Calculated properties

- HfO2 (space group Pca21), In on Hf's site, charge -2, spin 1/2, about C1 symmetry, nucleus: O with 3 Hf at 2.05 to 2.14 Å, 2.55 Å from the atom with the most spin: PBEsol on HSE06 geometries (remark: this charge is never the stable one; the electron may be partly the host's own) isotropic ¹⁷O hyperfine coupling a -54.5 MHz, axial ¹⁷O hyperfine coupling b (A∥ = a + 2b) -3.37 MHz, quadrupole coupling eQVzz/h of ¹⁷O -1.06 MHz, net spin on the atom (in its Voronoi cell) 0.050 electrons
- α-Al2O3, Cd_Al center, charge 0, spin 1/2, about C1 symmetry, nucleus: O with 3 Al at 1.83 to 1.97 Å and 1 Cd at 2.03 Å, 4.11 Å from the atom with the most spin: PBEsol on HSE06 geometries isotropic ¹⁷O hyperfine coupling a -17.0 MHz, axial ¹⁷O hyperfine coupling b (A∥ = a + 2b) -30.1 MHz, quadrupole coupling eQVzz/h of ¹⁷O -3.66 MHz, net spin on the atom (in its Voronoi cell) 0.181 electrons